- inverse perovskite Sc3AlC, mobile holes (h⁺): r²SCAN with spin–orbit coupling (remark: The undoped crystal's own electrons and holes change the coefficient by 10 μV/K or more up to 10²⁰ per cm³ at 300 K, up to 10²¹ at 600 K and up to 10²¹ at 900 K, and the second set's often at heavier doping and lower temperature too. Those values, of which some even have their sign reversed, hang on the overlap, and on giving electrons and holes the same relaxation time. r2SCAN can close a real gap. HSE06 gives these bands no gap) peak τ-scaled power factor σS²/τ at 300 K 5.6 ×10¹⁰ W/(m K² s), peak τ-scaled power factor σS²/τ at 600 K 16 ×10¹⁰ W/(m K² s), peak τ-scaled power factor σS²/τ at 900 K 19 ×10¹⁰ W/(m K² s)
- LaTiO2N [I212121], holes: r²SCAN with spin–orbit coupling peak τ-scaled power factor σS²/τ at 300 K 14 ×10¹⁰ W/(m K² s), peak τ-scaled power factor σS²/τ at 600 K 28 ×10¹⁰ W/(m K² s), peak τ-scaled power factor σS²/τ at 900 K 41 ×10¹⁰ W/(m K² s)
- (NH4)2SrFe(CN)6 [#14], conduction-band electrons: r²SCAN with spin–orbit coupling (remark: The electrons are so heavy that they may hop rather than move in bands, which the calculation assumes) peak τ-scaled power factor σS²/τ at 300 K 6.4 ×10¹⁰ W/(m K² s), peak τ-scaled power factor σS²/τ at 600 K 6.3 ×10¹⁰ W/(m K² s), peak τ-scaled power factor σS²/τ at 900 K 6.3 ×10¹⁰ W/(m K² s)
- chalcopyrite MgSnAs2 [#122], mobile holes (h⁺): r²SCAN with spin–orbit coupling (remark: The undoped crystal's own electrons and holes change the coefficient by 10 μV/K or more up to 10¹⁸ per cm³ at 900 K, and the second set's often at heavier doping and lower temperature too. Those values hang on the gap, and on giving electrons and holes the same relaxation time. r2SCAN usually makes a gap too narrow. HSE06 gives these bands a gap of 1.25 eV) peak τ-scaled power factor σS²/τ at 300 K 8.6 ×10¹⁰ W/(m K² s), peak τ-scaled power factor σS²/τ at 600 K 30 ×10¹⁰ W/(m K² s), peak τ-scaled power factor σS²/τ at 900 K 54 ×10¹⁰ W/(m K² s)
- K3 O8 V2 Y1 [#164], conduction-band electrons: r²SCAN with spin–orbit coupling peak τ-scaled power factor σS²/τ at 300 K 10 ×10¹⁰ W/(m K² s), peak τ-scaled power factor σS²/τ at 600 K 22 ×10¹⁰ W/(m K² s), peak τ-scaled power factor σS²/τ at 900 K 27 ×10¹⁰ W/(m K² s)
- Ba5 O2 Sb2 [#123], conduction-band electrons: HSE06 with spin–orbit coupling peak τ-scaled power factor σS²/τ at 300 K 2.4 ×10¹⁰ W/(m K² s), peak τ-scaled power factor σS²/τ at 600 K 6.6 ×10¹⁰ W/(m K² s), peak τ-scaled power factor σS²/τ at 900 K 12 ×10¹⁰ W/(m K² s)
- Ca1 O3 Sn1 [#62], conduction-band electrons: HSE06 with spin–orbit coupling peak τ-scaled power factor σS²/τ at 300 K 2.6 ×10¹⁰ W/(m K² s), peak τ-scaled power factor σS²/τ at 600 K 7.2 ×10¹⁰ W/(m K² s), peak τ-scaled power factor σS²/τ at 900 K 13 ×10¹⁰ W/(m K² s)
- TlBr2 [Pnna], electrons: HSE06 with spin–orbit coupling peak τ-scaled power factor σS²/τ at 300 K 7.5 ×10¹⁰ W/(m K² s), peak τ-scaled power factor σS²/τ at 600 K 16 ×10¹⁰ W/(m K² s), peak τ-scaled power factor σS²/τ at 900 K 22 ×10¹⁰ W/(m K² s)